Computed values

Compound, Space group, Case, Method, Remark, Result
graphite (carbon), P63/mmc, "neutral point defect v_C (site 1 of 2), (0001)-oriented, in-plane biaxial strain of +3%, supercell size 48 atoms", PBEsol, "doubtful: the moment doesn't fit the electron count, so bands are partly filled on this k-mesh", total magnetic moment per cell 2.362 Bohr magnetons; largest atomic spin magnetic moment 0.212 Bohr magnetons
Pt5S2Se8, P-3m1, "neutral point defect Pt_i, relative to the pure elements, supercell of 45 atoms", r2SCAN+rVV10, doubtful: it includes the strain energy of another functional's geometry, defect formation enthalpy ΔHf 2.12 eV